Simulation summary

compound & theory & remark & result \\
\hline
orthorhombic Ca$_2$Ge (100)/marcasite-type OsSb$_2$ (110) & r²SCAN+rVV10 with HSE06 band edges & - & valence band offset ΔE$_v$ (positive if lower in OsSb$_2$) 0.606 eV; conduction band offset ΔE$_c$ (positive if lower in OsSb$_2$) 0.415 eV \\
rhombohedral KErS$_2$ (0001)/orthorhombic Ag$_3$PS$_4$ (100) & r²SCAN+rVV10 with HSE06 band edges & 4f levels left out & valence band offset ΔE$_v$ (positive if lower in Ag$_3$PS$_4$) 0.772 eV; conduction band offset ΔE$_c$ (positive if lower in Ag$_3$PS$_4$) 1.67 eV \\